## bare rutile TiO2(110), surface O atom (bonded to H and 2 Ti; level with the adsorbate-free surface's top heavy atom) beside reacted hexafluoroacetylacetone (enol) (split into C5HF6O2 (on Ti) and H (on O)), coverage 0.87 per nm²
r²SCAN on r²SCAN+rVV10 geometries results
remark: other products may be lower
initial-state Bader charge of O (no core hole): -1.27 e
Bader atomic charge q(O) in the core-hole final state, hole charge counted: -0.80 e

## the product complex of the gas-phase ligand exchange Ru(acac)2(CO)2 + Al(CH3)2Cl → Ru(acac)Cl(CO)2 + Al(acac)(CH3)2, singlet; acac: acetylacetonate
ωB97X-D3(BJ) results
S − S(separated reactants) at 298 K and 1 bar: -217.5 J/(mol K)
oxygen–aluminum interatomic distance for the additional bond joining the reactants: 2.09 Å
MBO(O–Al) for the additional bond between reactants 1 and 2: 0.28
Hirshfeld charge of the first reactant fragment: 0.44 e

## As2Se3 (C2/m), Er on As's site, on the 4i site with 6 Se neighbours at a mean 2.68 Å
r²SCAN+rVV10 results
remark: this charge state isn't settled
shortest Er–Se bond length, q = -2: 2.74 Å
distance of the Er atom from the lattice site, charge -2: 0.17 Å

## amorphous InGaZnO4, Ga atom (with a share of the trapped electrons; neighbours O at 1.94, 1.95 and 1.97 Å; nearest metal Zn at 2.44 Å; 1.47 Å from the defect) at an O vacancy with one H 3.4 Å away (charge -1; as H on metal; the missing O was bonded to 3 In and 1 Ga; the metals nearest to the vacant site are Ga at 1.5 Å, Zn at 1.9 Å, Ga at 2.2 Å, Zn at 3.2 Å and Ga at 3.3 Å)
LAK on r²SCAN geometries results
remark: such values missed their lab check; a learned potential made the glass; metals trap two of the electrons, and in HSE06 such forms are almost never as stable as charge +1; the sign means little, as η is near 1
⁷¹Ga QCC (C_Q): 16.2 MHz
quadrupole asymmetry parameter η: 0.95

## the reaction Hf(N(CH3)2)Cp(NH)* + H* → HfCp(NH)* + HN(CH3)2* on Hf/N-terminated HfN(100)
harmonic transition-state theory on RPBE//rev-vdW-DF2 results
remark: a lower minimum lies just before the saddle
log10 of the site-normalized forward rate constant in s⁻¹ at unit coverages, 200 °C: -6.5
log10 of the site-normalized forward rate constant in s⁻¹ at unit coverages, 300 °C: -3.0
log10 of the site-normalized forward rate constant in s⁻¹ at unit coverages, 400 °C: -0.5

## 2-atom Pd nanocluster on adsorbate-free beta-Si3N4(0001), most stable configuration found, no reaction with the surface
r²SCAN+rVV10 results
remark: this method missed its lab check; the surface is metastable, as it has a lower form
binding energy per atom relative to isolated adatoms (positive = bound): 0.04 eV
energy required to detach a single atom from the cluster onto the bare surface as an isolated adatom: 0.08 eV
average energy per atom needed to remove all atoms of the cluster from the surface to vacuum as free atoms: 4.38 eV

## the aqueous cleavage of the Si-N bond of Si(OH)3-NH2 (a cluster model of silicon nitride) by OH⁻, 2 further explicit waters, etchant at 1 mol/L, associative path
r²SCAN-D4/SMD//B3LYP-D4 results
remark: this method missed its lab check
ΔG(separated reactants → adduct IM3) at 25 °C: -12.8 kJ mol⁻¹
ΔG(TS4) vs. separated reactants (Si–N cleavage, 25 °C): -8.9 kJ mol⁻¹
ΔG of the product complex vs. separated reactants (25 °C): -68.3 kJ mol⁻¹

## cubic BN, hydrogen-carbon pair (H(i)–C(B)), charge +1, spin 1/2, about C3v symmetry, nucleus: B with 4 N at 1.54 to 1.62 Å, 2.58 Å from the atom with the most spin, mean of 6 alike
DD-PBE0 on HSE06 geometries results
isotropic ¹¹B hyperfine coupling constant: 3.51 MHz
A_dip(¹¹B) (A∥ = A_iso + 2A_dip): 1.16 MHz
boron-11 quadrupole coupling constant (QCC): 0.79 MHz
spin density integrated over the atom's Voronoi cell: 0.006 electrons

## Ge at the coincidence interface of Rh(111) with β-Si3N4(0001), most stable site, one solute atom per 1.56 nm², matched at 25:3 surface cells, rotated by 30°, Si3N4 strained by 2% and 2%
DFT (r2SCAN) results
remark: an idealized interface, with no sites tried inside the Si3N4
solute-to-nearest-Rh distance for the Ge solute: 2.46 Å
solute-to-nearest-N distance for the Ge solute: 3.28 Å
net Bader charge of the Ge solute: 0.53 e
V_Voronoi of the Ge solute: 14.7 Å3

## surface step Ru(acac)2(CO)2* → Ru(CH3C(O)CHC(CH2)O)(acac)(CO)2* + H* on a slab of Ru(10-15) carrying 5.9 preadsorbed Al atoms per nm², 1.69 nm² cell, acac: acetylacetonate
r²SCAN+rVV10//rev-vdW-DF2 results
remark: the same calculation in rev-vdW-DF2 missed its lab check on clean surfaces' barriers
energy barrier for the surface reaction from the adsorbed initial state: 0.58 eV
saddle-point energy with respect to the gaseous reactant: -4.50 eV

## non-crystalline Ga-Zn oxide of metal composition Ga:Zn = 2:1, O atom (bonded to 3 Ga; to 2 Ga and 1 Zn without the defect; 3.62 Å from the defect) at an O vacancy (charge +2; the missing O was bonded to 2 Ga and 1 Zn; nearest metals Zn at 1.7 Å, Ga at 2.2 Å, Ga at 2.6 Å, Ga at 3.1 Å and Zn at 3.1 Å)
DFT (r2SCAN) results
remark: not checked against measurements; a learned potential made the glass; includes a lasting rearrangement of the glass; without the cell's charged background, about 0.2 eV higher per unit of positive charge; with the core hole its sign may differ
initial-state O 1s core-level binding energy shift relative to the O average in the defect-free film: -0.19 eV
initial-state O 1s core-level binding energy shift relative to the same atom in the defect-free structure: -0.39 eV

## 4H-SiC (P63mc, #186), carbon-gallium pair (C(i)–Ga(Si)), 4H polytype, charge 0, spin 1/2, on the quasi-cubic site of Si, about Cs symmetry, nucleus: Si with 4 C at 1.86 to 1.90 Å, 3.27 Å from the atom with the most spin, mean of 2 alike
PBEsol on HSE06 geometries results
remark: rough, as it's sensitive to the k-mesh; the isotropic part lacks core polarization
²⁹Si isotropic hf coupling (A_xx + A_yy + A_zz)/3: -14.1 MHz
anisotropic ²⁹Si hyperfine constant b (A∥ = a + 2b): -0.21 MHz

## SiO2 on InGaZnO4 (both amorphous, model 2), Zn atom (bonded to 4 O at 1.84 to 2.13 Å; 5.4 Å from the defect's centre; 1.7 Å into the amorphous InGaZnO4 from the interface) at an O vacancy with added H (charge +3; 0.3 Å into the amorphous InGaZnO4 from the interface) in a stack
HSE06 ΔSCF results
remark: atoms' shifts narrowly missed their lab check; one small model of the interface; includes a wider rearrangement of the stack; atoms move off their sites; the passivant doesn't stay bonded at the defect
Zn 2p binding energy shift with respect to the same atom without the defect: 0.82 eV

## beta-Ga2O3(010) bearing 2.9 terminal F/nm² and 8.7 bridging F/nm² after fluorination, etch step HCl(g) → Cl (on 1 Ga) + H (on 1 O) (HCl splitting its H-Cl bond, starting over Ga and O), A_cell = 1.37 nm²
transition-state theory on HSE06-D3(BJ)//r²SCAN+rVV10 results
remark: not checked against measurements; the surface is metastable, as it has a lower form
log10(r/s⁻¹) for barrier crossing per vacant site from the gas at 1 Torr and 25 °C: 4.1
log10(r/s⁻¹) for barrier crossing per vacant site from the gas at 1 Torr and 250 °C: 3.3
log10(r/s⁻¹) for barrier crossing per vacant site from the gas at 1 Torr and 600 °C: 3.0
log10 k (k in s⁻¹, reaction from the adsorbed state, 25 °C): 4.6
log10 k (k in s⁻¹, reaction from the adsorbed state, 250 °C): 8.0
log10 k (k in s⁻¹, reaction from the adsorbed state, 600 °C): 9.9

## 0.5 ML O(3-fold hollow)/Mo(110)-(2×1), Cl atom (bonded to Hf, and to Mo of the surface) of intact adsorbed HfCp2Cl2, adsorbed at an areal density of 0.89/nm²
PBEsol ΔSCF on r²SCAN+rVV10 geometries results
remark: its lab check passed, but had no case like this
Cl 2p3/2 core-level binding energy relative to E_F (calibrated against one experimental peak): 198.83 eV

## amorphous 1:3:2 indium-gallium-zinc oxide, O atom (bonded to 2 Ga and 1 Zn; 3.21 Å from the defect) at an O vacancy holding one H (charge -1; as H on metal; the missing O was bonded to 2 Ga and 1 Zn; nearest metals Ga at 1.5 Å, Ga at 1.7 Å, Zn at 2.3 Å, Ga at 3.2 Å and Ga at 3.3 Å)
DFT (r2SCAN) results
remark: not checked against measurements; a learned potential made the glass; metals trap two of the electrons, and in HSE06 such forms are almost never as stable as charge +1; without the cell's charged background, about 0.2 eV higher per unit of positive charge; with the core hole its sign may differ
initial-state O 1s core-level binding energy shift relative to the O average in the defect-free film: -0.08 eV
initial-state O 1s core-level binding energy shift relative to the same atom in the defect-free structure: -0.15 eV